DFT (r2SCAN) gives an O atom (bonded to 2 In, 1 Ga and 1 Zn; 3.98 Å from the defect) at an O vacancy (charge +2; the missing O was bonded to 1 In and 2 Ga; nearest metals Ga at 2.1 Å, In at 2.2 Å, Ga at 2.4 Å, Zn at 3.0 Å and Ga at 3.0 Å) in amorphous InGaZnO4 cooled from the melt at 270 K/ps (remark: such values missed their lab check; a learned potential made the glass; includes a lasting rearrangement of the glass) a C_Q(¹⁷O) of 3.42 MHz and an EFG asymmetry parameter η of 0.41.

HSE06 on r²SCAN geometries predicts that an O atom (bonded to 1 In and 3 Zn; 3.35 Å from the defect) at an O vacancy (charge +2; the missing O was bonded to 4 Zn; nearest metals Zn at 1.9 Å, Zn at 2.3 Å, Zn at 2.3 Å, Zn at 2.6 Å and Zn at 3.1 Å) in amorphous In-Zn oxide (In:Zn = 1:5) (remark: such values missed their lab check; a learned potential made the glass) has a C_Q(¹⁷O) of 2.26 MHz.

HSE06 on r²SCAN geometries predicts that an O atom (bonded to 1 In and 2 Ga at 1.84 to 2.17 Å) in amorphous oxide of In and Ga in the atomic ratio 1:5 (undefected host, quenched structure no. 1) (remark: such values missed their lab check; a learned potential made the glass) has a C_Q(¹⁷O) of 5.89 MHz.

HSE06 on r²SCAN geometries predicts that an O atom (bonded to 1 In and 2 Ga; 2.66 Å from the defect) at interstitial H (charge -1; as H on metal; nearest metals Ga at 1.6 Å, Ga at 1.7 Å, Ga at 2.9 Å, Ga at 3.1 Å and Ga at 3.2 Å) in amorphous In-Ga-Zn oxide (In:Ga:Zn = 1:4:1) (remark: such values missed their lab check; a learned potential made the glass; usually not the lowest form at this charge) has a C_Q(¹⁷O) of 5.37 MHz.

LAK on r²SCAN geometries gives an O atom (bonded to 4 In; 2.45 Å from the defect) at an O vacancy holding one H (charge +1; as H on metal; the missing O was bonded to 4 In; nearest metals In at 2.0 Å, In at 2.1 Å, In at 2.4 Å, In at 2.4 Å and In at 3.7 Å) in amorphous In2O3 (remark: such values missed their lab check; a learned potential made the glass) a C_Q(¹⁷O) of -1.90 MHz.

DFT (r2SCAN) gives an O atom (bonded to 1 In and 3 Zn; 3.32 Å from the defect) at an O vacancy (charge +2; the missing O was bonded to 1 In, 1 Ga and 1 Zn; nearest metals In at 2.3 Å, Zn at 2.5 Å, Ga at 2.7 Å, In at 3.4 Å and In at 3.5 Å) in amorphous oxide with a metal composition of In:Ga:Zn = 1:1:4 (remark: such values missed their lab check; a learned potential made the glass; the sign means little, as η is near 1) a C_Q(¹⁷O) of 1.92 MHz and an EFG asymmetry parameter η of 0.99.

LAK on r²SCAN geometries predicts that an O atom (bonded to 2 In and 2 Zn at 1.91 to 2.30 Å) in amorphous oxide with a metal composition of In:Ga:Zn = 5:1:6 (undefected host, quenched structure no. 2) (remark: such values missed their lab check; a learned potential made the glass) has a C_Q(¹⁷O) of 2.99 MHz.

DFT (r2SCAN) gives an O atom (bonded to 3 In at 2.07 to 2.10 Å) in amorphous oxide with a metal composition of In:Ga:Zn = 4:1:1 (undefected host, quenched structure no. 1) (remark: such values missed their lab check; a learned potential made the glass) a C_Q(¹⁷O) of 5.46 MHz and an EFG asymmetry parameter η of 0.17.

DFT (r2SCAN) predicts that an O atom (bonded to 4 Ga; 3.70 Å from the defect) at interstitial H (charge -1; as H on metal; nearest metals Ga at 1.5 Å, Ga at 1.8 Å, Ga at 3.0 Å, Ga at 3.1 Å and Ga at 3.2 Å) in amorphous oxide of Ga and Zn in the atomic ratio 5:1 (remark: such values missed their lab check; a learned potential made the glass; usually not the lowest form at this charge) has a C_Q(¹⁷O) of 2.92 MHz and an EFG asymmetry parameter η of 0.35.

DFT (r2SCAN) predicts that an O atom (bonded to 4 In at 2.12 to 2.45 Å) in amorphous In-Ga oxide (In:Ga = 2:1) (defect-free, quenched sample 1) (remark: such values missed their lab check; a learned potential made the glass) has a C_Q(¹⁷O) of 3.19 MHz and an EFG asymmetry parameter η of 0.30.

r²SCAN with semicore states gives an O atom (bonded to 1 In and 2 Ga at 1.85 to 2.17 Å) in amorphous oxide of In and Ga in the atomic ratio 1:2 (undefected host, quenched structure no. 2) (remark: such values missed their lab check; a learned potential made the glass) a C_Q(¹⁷O) of 5.08 MHz.

r²SCAN with semicore states gives an O atom (bonded to 2 In and 1 Zn at 1.93 to 2.03 Å) in amorphous oxide of In and Zn in the atomic ratio 5:1 (undefected host, quenched structure no. 1) (remark: such values missed their lab check; a learned potential made the glass) a C_Q(¹⁷O) of 5.29 MHz.

HSE06 on r²SCAN geometries predicts that an O atom (bonded to 2 Ga and 1 Zn; 2.64 Å from the defect) at an O vacancy holding one H (charge -1; as H on metal; the missing O was bonded to 3 Ga; nearest metals Ga at 1.4 Å, In at 2.1 Å, Zn at 2.4 Å, Ga at 3.3 Å and Ga at 3.4 Å) in amorphous oxide with a metal composition of In:Ga:Zn = 1:3:2 (remark: such values missed their lab check; a learned potential made the glass; metals trap two of the electrons, and in HSE06 such forms are almost never as stable as charge +1) has a C_Q(¹⁷O) of 4.98 MHz.

HSE06 on r²SCAN geometries gives an O atom (bonded to 4 In; 3.37 Å from the defect) at an O vacancy holding one H (charge +1; as H on metal; the missing O was bonded to 3 In and 1 Zn; nearest metals In at 2.1 Å, In at 2.3 Å, Zn at 2.4 Å, In at 2.7 Å and Zn at 3.1 Å) in amorphous oxide with a metal composition of In:Ga:Zn = 4:2:3 (remark: such values missed their lab check; a learned potential made the glass) a C_Q(¹⁷O) of 2.69 MHz.

DFT (r2SCAN) predicts that an O atom (bonded to 2 In and 1 Ga; 4.00 Å from the defect) at an O vacancy (charge 0; the missing O was bonded to 3 In and 1 Ga; nearest metals Ga at 1.5 Å, In at 1.8 Å, In at 2.4 Å, In at 3.3 Å and Ga at 3.3 Å) in amorphous oxide of In and Ga in the atomic ratio 3:1 (remark: such values missed their lab check; a learned potential made the glass) has a C_Q(¹⁷O) of 4.57 MHz and an EFG asymmetry parameter η of 0.57.

LAK on r²SCAN geometries predicts that an O atom (bonded to 2 In and 2 Ga; 3.06 Å from the defect) at interstitial H (charge +1; as a hydroxyl; nearest metals In at 2.5 Å, Ga at 2.7 Å, In at 2.7 Å, In at 2.8 Å and In at 3.1 Å) in amorphous oxide with a metal composition of In:Ga:Zn = 2:1:1 (remark: such values missed their lab check; a learned potential made the glass) has a C_Q(¹⁷O) of 2.20 MHz.